Simulation summary

[HSE06 hybrid DFT] polar orthorhombic (Pca21) HfO2 with Zr on 50% of the cation sites, with the dopants filling adjacent cation planes in turn, normal to the polar phase's b axis, stress-free, Hf16Zr16O64 cell: theoretical energy gap (counting any defect levels) = 5.81 eV
[HSE06 on r2SCAN+rVV10 geometries] α-PbO2 phase of TiO2 with 1 germanium in place of titanium per 16 formula units, stress-free, space group C2 (remark: not checked against measurements; the α-PbO2-type cell's phonons weren't tested): theoretical energy gap = 4.04 eV
[HSE06 on r2SCAN+rVV10 geometries] wurtzite ZnO containing 33.3 at.% magnesium relative to total cations, (0001) film at -3% biaxial strain, one quasi-random Zn32Mg16O48 cell, uniform polarization reversal through the layered hexagonal structure: theoretical energy gap (at the transition state) = 3.06 eV
[HSE06 hybrid DFT] Ni-substituted m-phase HfO2 (P21/c) with a Ni cation fraction of 3.12% and a compensating O-vacancy fraction of 1.56%, stress-free, one quasi-random Hf31NiO63 cell (remark: not checked against measurements): theoretical energy gap (counting any defect levels) = 4.70 eV
[DFT (PBEsol)] zinc blende Al0.75Sc0.25N with Hf on 18.8% of the cation sites and compensating vacancies on 6.25% of the cation sites, stress-free, one quasi-random Al24Sc12Hf9N48 cell (remark: the same calculation in HSE06 missed its lab check): theoretical energy gap (counting any defect levels) = 1.53 eV
[DFT-LDA] anatase TiO2 with 6 Ti replaced by Zr in a supercell of 8 formula units, one quasi-random cell, stress-free, space group P-1 (remark: not checked against measurements): theoretical energy gap = 2.88 eV
[HSE06 on r2SCAN+rVV10 geometries] rock salt-type Ga0.75Sc0.25N:Al (8.33% of cations), stress-free, one quasi-random Ga32Sc12Al4N48 cell (remark: this method missed its lab check): theoretical energy gap (counting any defect levels) = 2.85 eV
[HSE06 on r2SCAN+rVV10 geometries] TiO2:Sr (rutile, 1 Sr_Ti + 1 V_O in 8 f.u.), lowest arrangement found, stress-free, space group Cm (remark: not checked against measurements): theoretical energy gap = 4.27 eV
[DFT (PBEsol)] P21/c-phase HfO2 doped with yttrium (6.25% of cations), with oxygen vacancies on 1.56% of oxygen sites for charge compensation and on another 1.56% without compensation, stress-free, one quasi-random Hf30Y2O62 cell (remark: not checked against measurements): theoretical energy gap (counting any defect levels) = 1.57 eV
[HSE06 on r2SCAN+rVV10 geometries] polar orthorhombic (Pca21) ZrO2 with Be on 6.25% of the cation sites and compensating vacancies on 3.12% of the O sites, stress-free, one quasi-random Zr30Be2O62 cell, lowest unconstrained path found for polarization reversal in 32 formula units: theoretical energy gap (at the transition state) = 5.45 eV
[r2SCAN+rVV10] Mg+Si co-substituted rocksalt AlN (cation-site fractions: 16.7% Mg, 16.7% Si), stress-free, one quasi-random Al32Mg8Si8N48 cell (remark: the same calculation in HSE06 missed its lab check): theoretical energy gap (counting any defect levels) = 4.36 eV
[r2SCAN+rVV10] perovskite SrSnO3, (001) film at 0% biaxial strain, space group Pnma (remark: not checked against measurements): theoretical energy gap = 2.67 eV
[HSE06 on r2SCAN+rVV10 geometries] Pca2₁ HfO2 with La on 12.5% and Nb on 12.5% of the cation sites, stress-free, one quasi-random Hf24La4Nb4O64 cell, uniform polarization reversal with oxygen crossing the cation planes, through Pbcm: theoretical energy gap (at the transition state) = 4.42 eV
[DFT-LDA] B1 MgO with 2 substitutional Ba on the Mg sublattice per 16-formula-unit supercell, one quasi-random cell, stress-free, space group Fmm2 (remark: not checked against measurements; the rock-salt cell is partly reconstructed): theoretical energy gap = 3.17 eV
[HSE06 on r2SCAN+rVV10 geometries] polar orthorhombic (Pca21) HfO2 with In on 12.5% of the cation sites and Ta on 12.5% of the cation sites, stress-free, one quasi-random Hf24In4Ta4O64 cell, uniform polarization reversal through the tetragonal structure (remark: the tetragonal structure is no minimum here, so the path may pass by others): theoretical energy gap (at the transition state) = 5.31 eV
[DD-PBE0 on r2SCAN+rVV10 geometries] Ruddlesden–Popper (RP) compound Sr4Ti3O10, (001) film at -2% biaxial strain, space group Cmce (remark: not checked against measurements): theoretical energy gap = 3.65 eV